Compound; Space group; Case; Theory; Remark; Result; lab value
SnGe4C; Cm; -; PBE+D3(BJ); doubtful: it includes the strain energy of another functional's geometry; formation energy 0.4 eV per atom; -
GeSe2 (germanium diselenide); Fdd2, No. 43; (100) surface plane, 12.7 Å thick; DFT-PBEsol; -; calculated band gap 1.1 eV; bulk GeSe2 (amorphous): optical gap 2.1 eV (298 K)